LAK on r2SCAN geometries predicts that a Ga atom (neighbours O at 1.89, 1.94, 1.94, 1.95 and 2.13 Å; nearest metal Zn at 2.80 Å; 1.7 Å from the defect) at an O vacancy (charge +2; the missing O was bonded to 2 Ga and 1 Zn; nearest metals Ga at 1.7 Å, Zn at 1.9 Å, Ga at 1.9 Å, Zn at 3.3 Å and In at 3.3 Å) in amorphous In-Ga-Zn-O (In:Ga:Zn = 1:1:2) (remark: such values missed their lab check; a learned potential made the glass; the structure isn't a minimum in HSE06; includes a lasting rearrangement of the glass) has a ⁷¹Ga quadrupolar coupling constant C_Q of 24.9 MHz and a quadrupolar asymmetry parameter η$_{Q}$ of 0.37.

r²SCAN gives a Ga atom (bonded to 4 O at 1.83 to 1.90 Å) (the lower in coupling of 2 such) in amorphous In-Ga-Zn-O (In:Ga:Zn = 1:3:2) (pristine structure from quench run 1) (remark: such values missed their lab check; a learned potential made the glass) a ⁷¹Ga quadrupolar coupling constant C_Q of -22.0 MHz and a quadrupolar asymmetry parameter η$_{Q}$ of 0.87.

HSE06 on r2SCAN geometries gives a Ga atom (bonded to 4 O at 1.82 to 1.88 Å) in amorphous ternary oxide containing gallium and zinc in a mole ratio of 1 to 1 (pristine structure from quench run 2) (remark: such values missed their lab check; a learned potential made the glass) a ⁷¹Ga quadrupolar coupling constant C_Q of 14.6 MHz.

LAK on r2SCAN geometries predicts that a Ga atom (bonded to 4 O and 1 H; to 4 O without the defect; 1.97 Å from the defect) at interstitial H (charge -1; as H on metal; nearest metals Zn at 1.6 Å, Ga at 2.0 Å, Zn at 2.2 Å, Zn at 2.8 Å and Ga at 2.9 Å) in non-crystalline InGaZnO$_{4}$ formed by cooling at 3 kelvin per picosecond (remark: such values missed their lab check; a learned potential made the glass; usually not the lowest form at this charge) has a ⁷¹Ga quadrupolar coupling constant C_Q of -14.9 MHz.

LAK on r2SCAN geometries gives a Ga atom (bonded to 4 O; 2.84 Å from the defect) at interstitial H (charge -1; as a hydroxyl; nearest metals Ga at 2.4 Å, Zn at 2.5 Å, Zn at 2.6 Å, Ga at 2.8 Å and Ga at 3.0 Å) in amorphous In-Ga-Zn-O (In:Ga:Zn = 1:1:4) (remark: such values missed their lab check; a learned potential made the glass; it may ionize in a larger cell; metals trap two of the electrons, and in HSE06 such forms are almost never as stable as charge +1) a ⁷¹Ga quadrupolar coupling constant C_Q of -11.5 MHz.

LAK on r2SCAN geometries gives a Ga atom (bonded to 5 O; 3.69 Å from the defect) at interstitial H (charge +1; as a hydroxyl; nearest metals Ga at 2.3 Å, Ga at 2.3 Å, Ga at 2.8 Å, Ga at 2.8 Å and Ga at 3.2 Å) in amorphous Ga2O3 (remark: such values missed their lab check; a learned potential made the glass) a ⁷¹Ga quadrupolar coupling constant C_Q of 17.2 MHz.

r²SCAN gives a Ga atom (bonded to 5 O; 2.42 Å from the defect) at an O vacancy (charge +2; the missing O was bonded to 2 In, 1 Ga and 1 Zn; nearest metals In at 2.1 Å, Zn at 2.4 Å, Ga at 2.4 Å, In at 2.7 Å and In at 3.5 Å) in amorphous In-Ga-Zn-O (In:Ga:Zn = 2:1:1) (remark: such values missed their lab check; a learned potential made the glass; the structure isn't a minimum in HSE06) a ⁷¹Ga quadrupolar coupling constant C_Q of -19.9 MHz and a quadrupolar asymmetry parameter η$_{Q}$ of 0.80.

r²SCAN predicts that a Ga atom (bonded to 4 O and 1 H; to 5 O without the defect; 2.08 Å from the defect) at an O vacancy holding one H (charge +1; as H on metal; the missing O was bonded to 1 In and 3 Ga; nearest metals Ga at 2.1 Å, Ga at 2.1 Å, In at 2.2 Å, Ga at 2.4 Å and Ga at 3.2 Å) in amorphous ternary oxide containing indium and gallium in a mole ratio of 1 to 2 (remark: such values missed their lab check; a learned potential made the glass) has a ⁷¹Ga quadrupolar coupling constant C_Q of -16.1 MHz and a quadrupolar asymmetry parameter η$_{Q}$ of 0.34.

LAK on r2SCAN geometries predicts that a Ga atom (bonded to 4 O at 1.84 to 1.87 Å) in amorphous In-Ga-Zn-O (In:Ga:Zn = 2:2:1) (pristine structure from quench run 4) (remark: such values missed their lab check; a learned potential made the glass) has a ⁷¹Ga quadrupolar coupling constant C_Q of -9.7 MHz.

r²SCAN gives a Ga atom (bonded to 4 O; 3.51 Å from the defect) at an O vacancy holding one H (charge -1; as H on metal; the missing O was bonded to 1 In, 1 Ga and 1 Zn; nearest metals Ga at 1.8 Å, Zn at 2.0 Å, In at 2.5 Å, Zn at 3.0 Å and Zn at 3.3 Å) in amorphous In-Ga-Zn-O (In:Ga:Zn = 2:1:2) (remark: such values missed their lab check; a learned potential made the glass; it may ionize in a larger cell; metals trap two of the electrons, and in HSE06 such forms are almost never as stable as charge +1; includes a lasting rearrangement of the glass) a ⁷¹Ga quadrupolar coupling constant C_Q of -7.6 MHz and a quadrupolar asymmetry parameter η$_{Q}$ of 0.65.

HSE06 on r2SCAN geometries predicts that a Ga atom (bonded to 4 O; 3.11 Å from the defect) at interstitial H (charge +1; as a hydroxyl; nearest metals In at 2.7 Å, In at 2.8 Å, In at 2.9 Å, In at 2.9 Å and In at 3.0 Å) in amorphous In-Ga-Zn oxide (In:Ga:Zn = 2:3:1) (remark: such values missed their lab check; a learned potential made the glass; the sign means little, as η is near 1) has a ⁷¹Ga quadrupolar coupling constant C_Q of -11.1 MHz.

HSE06 on r2SCAN geometries predicts that a Ga atom (bonded to 5 O; 2.55 Å from the defect) at interstitial H (charge +1; as a hydroxyl; nearest metals Ga at 2.3 Å, Ga at 2.6 Å, Ga at 2.6 Å, Ga at 2.7 Å and Ga at 2.9 Å) in amorphous In-Ga oxide (In:Ga = 1:5) (remark: such values missed their lab check; a learned potential made the glass; the sign means little, as η is near 1) has a ⁷¹Ga quadrupolar coupling constant C_Q of 11.6 MHz.

r²SCAN gives a Ga atom (bonded to 4 O; 2.29 Å from the defect) at an O vacancy (charge +2; the missing O was bonded to 1 In and 2 Ga; nearest metals In at 2.1 Å, Ga at 2.2 Å, Ga at 2.3 Å, Ga at 2.7 Å and Ga at 3.2 Å) in amorphous ternary oxide containing indium and gallium in a mole ratio of 1 to 1 (remark: such values missed their lab check; a learned potential made the glass; includes a lasting rearrangement of the glass) a ⁷¹Ga quadrupolar coupling constant C_Q of 13.8 MHz and a quadrupolar asymmetry parameter η$_{Q}$ of 0.42.

r²SCAN predicts that a Ga atom (bonded to 4 O; 3.11 Å from the defect) at an O vacancy (charge 0; the missing O was bonded to 3 In and 1 Ga; nearest metals In at 1.9 Å, In at 2.2 Å, In at 2.5 Å, Ga at 3.1 Å and Ga at 3.5 Å) in amorphous ternary oxide containing indium and gallium in a mole ratio of 3 to 1 (remark: such values missed their lab check; a learned potential made the glass; it may ionize in a larger cell; includes a lasting rearrangement of the glass) has a ⁷¹Ga quadrupolar coupling constant C_Q of 16.1 MHz and a quadrupolar asymmetry parameter η$_{Q}$ of 0.80.

HSE06 on r2SCAN geometries predicts that a Ga atom (bonded to 4 O; 3.81 Å from the defect) at an O vacancy holding two H (charge +2; as one H on metal and a hydroxyl; the missing O was bonded to 3 Ga; nearest metals Ga at 1.8 Å, Ga at 2.4 Å, Ga at 2.8 Å, Ga at 2.9 Å and Ga at 3.1 Å) in amorphous In-Ga-Zn-O (In:Ga:Zn = 1:4:1) (remark: such values missed their lab check; a learned potential made the glass) has a ⁷¹Ga quadrupolar coupling constant C_Q of 23.6 MHz.

LAK on r2SCAN geometries gives a Ga atom (bonded to 5 O at 1.83 to 2.09 Å) in amorphous ternary oxide containing indium and gallium in a mole ratio of 2 to 1 (pristine structure from quench run 1) (remark: such values missed their lab check; a learned potential made the glass) a ⁷¹Ga quadrupolar coupling constant C_Q of -25.2 MHz.